Computed values

cubic Ba2SmNbO6 (110) surface (Fm-3m, No. 225), terminated by 2 O over Ba2SmNbO2, from the bulk band edges by r2SCAN (remark: 4f levels left out) => IP 5.85 eV
orthorhombic LaAlO3 (Cmcm, No. 63), lanthanum vacancy, Wyckoff position 4a (0, 0, 0) by r2SCAN with HSE06 band edges => spectral width of the emission at room temperature (e⁻ capture, initial q = -2) 0.72 eV
rhombohedral RhF3 (R-3c, No. 167), chlorine dopant on a fluorine site by r2SCAN with HSE06 band edges => unpaired electron number in the q = +1 state 1, unpaired electron number in the q = 0 state 0.00
rhombohedral ordered Hg0.5Cd0.5O (11-20) surface (R-3m, No. 166), terminated by HgCdO2 over HgCdO2 by r2SCAN => outward relaxation of surface O atoms relative to the slab center -0.01 Å, outward relaxation of surface Cd atoms relative to the slab center -0.19 Å, outward relaxation of surface Hg atoms relative to the slab center -0.01 Å
trigonal TaNbCSe2 (P3m1, No. 156) by r2SCAN+rVV10 => bandgap calculated with spin–orbit coupling (SOC) 0.00 eV
monoclinic YAg(CO3)2 (22-1) surface (C2/c, No. 15), terminated by O over O and 2 O, from the bulk band edges by HSE06 => electron affinity 2.64 eV
cubic ordered Mg0.25Cd0.75O (210) surface (P-43m, No. 215), terminated by half a layer of Cd over O, Mg (out of MgCd) and O, from the bulk band edges by r2SCAN => IP 5.45 eV
SrCa(CO3)2 (Pmc21), O vacancy, site 2b at 0.5 0.15 0.88 by HSE06 => ε(-2/-1) − Ev 6.68 eV, Ec − ε(-2/-1) 0.11 eV
rhombohedral ordered In0.5Al0.5Sb (R3m, No. 160), carbon dopant on an antimony site, Wyckoff position 3a (0, 0, 0.62) by HSE06 => ε(-1/0) − Ev 0.03 eV, Ec − ε(-1/0) 1.13 eV
cubic ordered ZnSe0.75S0.25 (P-43m, No. 215), holmium dopant on a zinc site, at the allowed chemical potentials that minimize its formation energy by r2SCAN with HSE06 band edges => defect formation energy at mid-gap 1.16 eV
hexagonal YPtP (P-6m2, No. 187) by r2SCAN => formation energy per atom -1.52 eV/atom
cubic ordered In0.25Al0.75P (P-43m, No. 215), phosphorus-on-indium antisite defect by HSE06 => emission bandwidth at room temperature for hole capture by a center of charge +1 0.32 eV